{"formula": "SnGe2STe2", "sg": "Pm", "case": "neutral tin-on-sulfur antisite (Sn_{S}) (next to 4 Ge and 2 Sn), 24-atom supercell, referenced to the pure elements", "xc": "mBEEF", "remark": "doubtful: it includes the strain energy of another functional's geometry", "E_form [eV]": 1.53}
{"formula": "La8Ge5As", "sg": "I-4", "case": "neutral carbon interstitial (C_{i}), 28-atom supercell, referenced to the pure elements", "xc": "HSE06", "remark": "doubtful: it includes the strain energy of another functional's geometry", "E_form [eV]": 1.54}
{"formula": "Sn3In3Y10", "sg": "P-62m", "case": "neutral yttrium vacancy (V_{Y}) (next to 3 In, 3 Sn and 2 Y), 32-atom supercell, referenced to the pure elements", "xc": "r2SCAN", "E_form [eV]": 2.91}
{"formula": "MnS2", "sg": "Pm", "case": "neutral S interstitial, 24-atom cell, Mn-rich", "xc": "MACE-MPA-0 (machine-learned potential)", "remark": "doubtful: it includes the strain energy of another functional's geometry", "E_form [eV]": 2.17}